Simulation summary

Calculations on SnPt$_{2}$O$_{6}$ (space group C2/m, no. 12) with r²SCAN+rVV10 and r²SCAN yield a hole Fröhlich coupling constant of 2.15, a hole-polaron binding energy E$_{b}$ of 106 meV, a m* (hole polaron) of 4.6 m_e and an effective longitudinal optical phonon frequency of 52 meV.
With r²SCAN + SOC, we obtain for n-type conduction in AlZn$_{2}$AgTe$_{4}$ (space group I$\bar{4}$2m, no. 121) a peak thermoelectric power factor per relaxation time at 300 K for a thermopower magnitude of 100 μV/K or more of 1.4 ×10¹⁰ W/(m K² s), a peak thermoelectric power factor per relaxation time at 600 K for a thermopower magnitude of 100 μV/K or more of 12 ×10¹⁰ W/(m K² s) and a peak thermoelectric power factor per relaxation time at 900 K for a thermopower magnitude of 100 μV/K or more of 31 ×10¹⁰ W/(m K² s).